Simulation summary

Calculations on Nb on Hf's site next to a vacancy of O in monoclinic HfO2 [P21/c] (charge +2, spin 1/2, on the O site with 3 Hf at a mean 2.08 Å, about C1 symmetry, nucleus: Hf with 7 O at 2.04 to 2.27 Å, 3.42 Å from the atom with the most spin) with DFT-HSE06 (remark: hardly checked against measurements for such a metal; the isotropic part lacks core polarization) yield a ¹⁷⁷Hf HFC principal value A_ii (lowest in magnitude) of 10.7 MHz, a ¹⁷⁷Hf HFC principal value A_ii (second largest in magnitude) of 11.2 MHz and a ¹⁷⁷Hf A-tensor eigenvalue of largest magnitude of 12.3 MHz.

With DFT-HSE06, we obtain for the Al_Zr–Y_Zr center in ordered Hf₀.₅Zr₀.₅O₂ [Pc, monoclinic] (polar orthorhombic phase, Hf and Zr in alternate (001) planes, charge -1, spin 1/2, about C1 symmetry, nucleus: Hf with 7 O at 2.06 to 2.32 Å, 3.58 Å from the atom with the most spin) (remark: this charge is never the stable one; the isotropic part lacks core polarization) a ¹⁷⁷Hf HFC principal value A_ii (lowest in magnitude) of -3.88 MHz, a ¹⁷⁷Hf HFC principal value A_ii (second largest in magnitude) of -4.76 MHz and a ¹⁷⁷Hf A-tensor eigenvalue of largest magnitude of -4.87 MHz.